Simulation summary

ωB97M-V//ωB97X-D3(BJ) gives the gas-phase oxidative addition of Si$_{2}$H$_{6}$ to Mo(CH$_{2}$CHCHCH$_{2}$)$_{2}$ to form Mo(CH$_{2}$CHCHCH$_{2}$)$_{2}$(SiH$_{3}$)$_{2}$ an Eckart-barrier tunnelling transmission coefficient at 100 °C for the highest saddle point along the triplet reaction path of 1.4, an Eckart-barrier tunnelling transmission coefficient at 200 °C for the highest saddle point along the triplet reaction path of 1.2, an Eckart-barrier tunnelling transmission coefficient at 300 °C for the highest saddle point along the triplet reaction path of 1.2 and an Eckart-barrier tunnelling transmission coefficient at 400 °C for the highest saddle point along the triplet reaction path of 1.1. PBEsol on HSE06 geometries predicts that the (Ta$_\text{Hf}$–Ca$_\text{Hf}$) defect complex in baddeleyite-type hafnium dioxide (charge 0, spin 1/2, about C1 symmetry, nucleus: Hf with 7 O at 1.97 to 2.38 Å, 2.11 Å from the atom with the most spin) (remark: this charge is never the stable one) has a spin density integrated over the atom's Voronoi cell of -0.008 electrons. LC-ωPBE-D3(BJ)/SMD//B3LYP-D4 predicts that the cleavage of the Ge–O bond by aqueous F⁻ in the Ge(OGeH$_{3}$)$_{2}$(OH)-OGeH$_{3}$ cluster model of GeO$_{2}$ (with 3 extra explicit water molecules and 1 M etchant, via an associative route other than the lowest route identified) (remark: this method missed its lab check) has an effective activation Gibbs energy at 25 °C (maximum rise above the lowest preceding minimum, reactants included) of 84.2 kJ/mol. PW6B95-D3(BJ)//ωB97X-D3(BJ) predicts that the gas-phase ligand exchange Ti(N(CH3)2)4 + Al(CH3)2Cl → Ti(N(CH3)2)3Cl + Al(N(CH3)2)(CH3)2 (remark: not checked against measurements; the saddle lies below the separated products; a lower saddle may exist) has an enthalpy of the singlet transition state relative to the separated reactants at 298 K of -80.3 kJ/mol. ωB97M-V//ωB97X-D3(BJ) gives the gas-phase dissociation TiH(vinyl)3⁻ (rearranged) → TiH(vinyl)2 + C2H3⁻ (remark: not checked against measurements; unsure, as CCSD(T) disagrees) an energy change on dissociation at 0 K of 3.13 eV. optB88-vdW//rev-vdW-DF2 gives the reaction NiCp2* → Ni(Cp)* + (Cp)* on Ni/Si-terminated NiSi(111) precovered with 5.2 Cl per nm² (1.54 nm² cell) (remark: the same calculation in rev-vdW-DF2 missed its lab check on clean surfaces' barriers; the layer rearranges into a higher form than its reference, and a lower one may exist; the search may have missed a lower arrangement of the layer; DFT didn't follow the whole path) a forward barrier E$_{a}$,fwd, referenced to the adsorbed reactant of 1.47 eV. transition-state theory on PBEsol gives the isolated Pt adatom on Pd(111) at an A step (square microfacet) (remark: the same calculation in r2SCAN+rVV10 missed its lab check on barriers; the adatom is metastable, as it's lower once it enters or rearranges the surface; the prefactor is assumed, and may be tenfold off) a frequency per pathway of exchange descent at the step edge at 25 °C of 1.2e+08 s⁻¹, a frequency per pathway of exchange descent at the step edge at 100 °C of 8.4e+08 s⁻¹, a frequency per pathway of exchange descent at the step edge at 250 °C of 7.5e+09 s⁻¹ and a frequency per pathway of exchange descent at the step edge at 400 °C of 2.5e+10 s⁻¹. rev-vdW-DF2 predicts that an ordered monolayer of the carboxylic acid C7H6O2 (R-COOH → RCOO* + ½ H2, R = phenyl) on bare (111)-oriented gold surface (surface density 3.43 molecules per nm², 1 in each cell) (remark: this kind of calculation missed its lab check; such tilts were far too large; without the herringbone reconstruction) has a chain tilt θ$_{t}$ away from the perpendicular to the surface of 8 deg.